Li2SnF6 (P42/mnm), V_{F}^{0} (site 1 of 2), 36-atom supercell, referenced to the pure elements / HSE06 (remark: doubtful: it includes the strain energy of another functional's geometry) / ΔE_f 4.81 eV
Ca2HfIr3 (P63/mmc), V_{Hf}^{0}, 36-atom supercell, referenced to the pure elements / PBEsol / ΔE_f 3.62 eV
Nb4ZnAlC2 (P-6m2), neutral Nb vacancy (site 1 of 2), 32-atom cell, from the pure elements / r2SCAN+SOC / ΔE_f 3.94 eV
Sn4As3S (Cmmm), neutral B interstitial, 32-atom cell, from the pure elements / r2SCAN / ΔE_f 1.69 eV
Ta3Nb2W5 (P2/m), Nb_{W}^{0} (next to 2 Nb, 2 Ta and 4 W), 40-atom supercell, referenced to the pure elements / r2SCAN+SOC (remark: doubtful: it includes the strain energy of another functional's geometry) / ΔE_f 0.15 eV
HfTa2Nb2C5 (R-3m), V_{Nb}^{0}, 40-atom supercell, referenced to the pure elements / r2SCAN / ΔE_f 5.51 eV
MgZr3Pd12 (P4/mmm), C_{i}^{0}, 32-atom supercell, referenced to the pure elements / r2SCAN+SOC (remark: doubtful: it includes the strain energy of another functional's geometry) / ΔE_f 2.46 eV
TiGeO4 (I41md), V_{Ge}^{0}, 48-atom supercell, referenced to the pure elements / r2SCAN / ΔE_f 11.21 eV